Computed values

Formula	Symmetry	System	Theory	Remark	Result
Cu2 Ga1 O4 V1	P-6m2	-	HSE06 hybrid DFT	-	maximum spin magnetic moment on a single atom 1.851 Bohr magnetons
Ag3 Cu1 Ru2	Amm2	biaxially strained by +1.5% in the (001) plane	CHGNet 0.3.0 (machine-learned potential)	-	mean atomic volume 16.0 Å^3/atom
InAl5B2N8	P3m1	-	HSE06 hybrid DFT	-	mean atomic volume 9.8 Å^3/atom
Hg2Cd3Se4Te	Imm2	-	MACE-MPA-0 (machine-learned potential)	without LO-TO splitting	top zone-centre optical mode 177 cm⁻¹
Cd2 Ni1 O3	P-3m1	moments at tetrahedral angles	DFT (PBEsol)	-	mean nearest-neighbour (NN) spacing 2.225 Å
Cd5Hg2Se2Te5	R3m	-	Stillinger-Weber (force field)	-	K0 45 GPa
Ge1 Si1 Ti1	P2/c	biaxially strained by -1.5% in the (010) plane	optB88-vdW	-	DOS within ~0.4 eV of EF 0.380 states/eV per atom
C8H6Br4	P-1	under an applied pressure of 6 GPa	HSE06+D3	-	longest C bond length in the first coordination shell 1.470 Å; ΔV/V -25.06 %
Fe2 Mn1 Pd2 Pt1	P4mm	-	MACE-MPA-0 (machine-learned potential)	-	E_f -0.14 eV per atom
Cs2 Ge1 Mg1 S4	I-42m	-	BLYP+D3	-	E_f -1.43 eV per atom
Au1 Mg4 Pt1 Rh2	R-3m	biaxially strained by +1% in the (0001) plane	DFT (PBEsol)	-	DOS within ~0.2 eV of EF 0.188 states/eV per atom; elastic strain energy 2.472 meV/atom; direction-averaged in-plane stress σip (positive for tension) 2.631 GPa
Cu1 Mn1 Pt12 Ta2	I4/mmm	biaxially strained by +0.5% in the (001) plane	DFT (PBEsol)	-	DOS within ~0.4 eV of EF 0.621 states/eV per atom; spin polarization ratio near the Fermi energy 11.13 %; maximum spin magnetic moment on a single atom 3.861 Bohr magnetons; elastic strain energy 0.759 meV/atom; direction-averaged in-plane stress σip (positive for tension) 1.555 GPa
Be1 Cd1 Hg1 Te3	P3m1	-	DFT-LDA	-	E_f -0.22 eV per atom
S2 W1	-	two-dimensional crystal, isotropic in-plane strain of -0.5%	r2SCAN meta-GGA	-	elastic strain energy 0.938 meV/atom; average in-plane stress σ2D (+ tensile, − compressive) -0.973 N/m
Ca1 Pd2 Si2 Sn4 Sr1	C2	-	HSE06 hybrid DFT	-	calculated VBM–CBM gap 0.00 eV
Ca1 Cu2 S1 Si1 Te3	Pc	-	M06-SX	-	calculated minimum direct band gap 2.496 eV; median of the energy distribution of optical transitions 5.238 eV
Zr8Rh	I4/mmm	-	r2SCAN+D3(BJ)	doubtful	DOS within ~0.2 eV of EF 1.304 states/eV per atom
Au2 Ni1 Pd3	P4/mmm	opposite spins on successive (001) layers	DFT (PBEsol)	-	DOS within ~0.4 eV of EF 1.007 states/eV per atom; maximum spin magnetic moment on a single atom 0.825 Bohr magnetons; E − E(FM start) 2.75 meV per Ni atom
Al4 As2 Ga1 Sb3	I-4m2	biaxially strained by -1% in the (001) plane	AK13	-	conduction-band effective mass 0.27 m₀
Bi1 F6 V1	Fm-3m	-	PBEsol+DMFT	-	calculated VBM–CBM gap 3.45 eV
MgHg3SeTe3	P3m1	-	DFT (PBEsol)	-	density ρ 6.861 g/cm³; mean nearest-neighbour (NN) spacing 2.751 Å; lattice parameter along the a axis 4.532 Å; lattice parameter c 14.80 Å; mean bond length between the Hg site and its 4 nearest neighbours 2.775 Å
Ni3 Zn1	I4/mmm	-	r2SCAN meta-GGA	-	net magnetic moment μ 0.30 μB/atom
In3 Sc1 Zr2	Cmmm	-	DFT (PBEsol)	-	mean atomic volume 21.3 Å^3/atom
C3 Cr1 Hf1 Ta2	R3m	-	DFT (PBEsol)	-	DOS within ~0.2 eV of EF 0.673 states/eV per atom